Computed values

| Crystal | Symmetry | Case | Method | Remark | Heat of formation [eV per atom] |
|---|---|---|---|---|---|
| MgSiAsP | #24 | 1/1 SL | PET-MAD-S 1.6 (machine-learned potential) | - | -0.5 |
| Al2CuLiS4 | #82 | - | DFT-PBEsol | - | -1.1 |
| IrFe3Hf4 | #123 | - | DFT (LDA) | - | -0.5 |
| Sn4CuNi | #123 | - | DFT (LDA) | doubtful: it includes the strain energy of another functional's geometry | -0.1 |
| TiHfZr2Si4 | #4 | 2/2 SL | rev-vdW-DF2 | doubtful: it includes the strain energy of another functional's geometry | -0.9 |
| CoRu | #51 | - | DFT-PBEsol | - | 0.1 |
| CoSr2Ge | #160 | - | DFT-PBEsol | - | -0.3 |
| BaSrMgZnSi2 | Pm | 2 + 2 superlattice | DFT-PBEsol | - | -0.4 |
| L12 Co3V | - | - | SevenNet-l3i5 (machine-learned potential) | - | -0.2 |
| Pt2NiCoRu2V2 | #47 | 1/1 SL | DFT-PBEsol | - | -0.3 |
| NiPt2PdSiGe | #156 | 2/2 SL | DFT-PBEsol | - | -0.5 |
| RhZr2 | #139 | - | MACE-MPA-0 (machine-learned potential) | - | -0.6 |